compound	case	method	remark	result
reaction Ni(iPr-dad)2* → Ni(iPr-dad)* + iPr-dad* on Ni/Si-terminated NiSi(111) precovered with 3.9 Cl per nm²	1.54 nm² cell, iPr-dad: 1,4-diisopropyl-1,4-diazabutadiene	harmonic transition-state theory on RPBE//rev-vdW-DF2	includes a transfer of charge that depends on the cell, and is probably overstated; the search may have missed a lower arrangement of the layer; may be too fast, as any rise to the separated fragments isn't counted; the reactant is unbound in this method, so this means little	log10 k_fwd (s⁻¹) at 200 °C -3.7; log10 k_fwd (s⁻¹) at 300 °C -0.6; log10 k_fwd (s⁻¹) at 400 °C 1.6
organosilicate glass (SiCOH) with CH2 as a quarter of its bridges (modelled as Si32C16O48H32)	reaction Si-C + HBr → Si-Br + H-C of one molecule with one Si-C bond, at one 1.84 Å bond picked as typical, with the attacked Si bonded to 3 O and 1 C, and the leaving C to 2 H and 2 Si at angles of 110°, 110° and 110° to the bond	rev-vdW-DF2 on r2SCAN+rVV10 geometries	the same calculation in r2SCAN+rVV10 missed its lab check on reaction energies; the glass is a bond-switching model	reaction energy ΔE referenced to the isolated molecule and the bare glass, negative if favorable 0.39 eV
monoclinic Ga₂O₃	Au-on-Ga substitution, Ga site, CN = 6 (O), d_avg = 2.00 Å, M = 0 μB (q = 0), 1 μB (q = -1)	r2SCAN	such energies were too low in their lab check	vertical optical transition energy for electron ionization at q = -1 1.76 eV
amorphous mixed oxide of indium, gallium and zinc in the atomic proportions 1:1:2	O atom (of a hydroxyl; neighbours Zn at 1.94 Å (which has 4 O), Zn at 2.07 Å (4 O), In at 2.30 Å (6 O); H at 0.985 Å; 0.99 Å from the defect) at an O vacancy holding two H (charge +2; as one H on metal and a hydroxyl; the missing O was bonded to 2 In and 2 Zn; nearest metals Zn at 1.9 Å, In at 2.2 Å, In at 2.5 Å, Zn at 2.6 Å and Ga at 3.3 Å)	LAK on r2SCAN geometries	such values missed their lab check; a learned potential made the glass	nuclear quadrupole coupling constant C_Q of ¹⁷O -4.84 MHz; EFG tensor asymmetry 0.38
shorted Hf₀.₅Zr₀.₅O₂-based FeCAP (Pca21 phase, (111) orientation) with Ir(111) electrodes	6 cation planes thick, ordered alloy, fcc Ir strained to fit the film, abrupt single-domain model, polarization counted from cubic fluorite, with 1/2 H added for each outermost cation at its top interface	r2SCAN+rVV10	not checked against measurements	Δ[(φn,top + φn,bottom)/2] between polarization states (up − down) -0.19 eV; energy asymmetry between the polar states, E(Pup) − E(P_down) 0.00 J m⁻²; top-electrode voltage at which both polarization states are equally stable (to first order) -0.01 V
aqueous cleavage of the Si-O bond of Si(OH)₃-OCH₃ (a cluster model of deposited SiO₂) by H₃PO₄	3 extra explicit H2O, [etchant] = 1 M, associative pathway	r2SCAN-D4/SMD//B3LYP-D4	this method missed its lab check	ΔG of the reactant complex vs. separated reactants (25 °C) -0.4 kJ mol⁻¹; free-energy difference at 25 °C (first intermediate, an adduct, minus separated reactants) 40.4 kJ mol⁻¹; ΔG of TS2 vs. separated reactants (H transfer, 25 °C) 54.6 kJ mol⁻¹; relative free energy at 25 °C of the adduct formed as the second intermediate, with the sum of the isolated reactants set to zero 39.6 kJ mol⁻¹; G_rel of the product complex (25 °C, reference: infinitely separated reactants) 1.2 kJ mol⁻¹
(1̄11) surface of monoclinic HfO₂, hydroxylated with 2.3 terminal and 2.3 bridging OH per nm²	reaction O-H* + SiH2(NHtBu)2 → O-SiH2(NHtBu)* + tBuNH2 (first ligand exchange), periodic cell with a 1.31 nm² cross section	r2SCAN+rVV10	not checked against measurements	final-state energy with the by-product desorbed, referenced to the isolated reactants -0.46 eV; reaction energy from separated reactants to separated products at the most favorable site found -1.76 eV; energy of reaction with all products still adsorbed, relative to the isolated reactants -1.08 eV; energy cost of releasing the product molecule from the surface into the gas phase 0.62 eV
atomic Co adsorbed on Al/Co-terminated CoAl(110) precovered with 6.6 Cl per nm²	simulation cell of 0.91 nm² in the surface plane	rev-vdW-DF2	-	net Bader charge of the adsorbate -0.26 e; change in work function due to adsorption -0.02 eV; top harmonic vibrational frequency of the adsorbed species 281 cm-1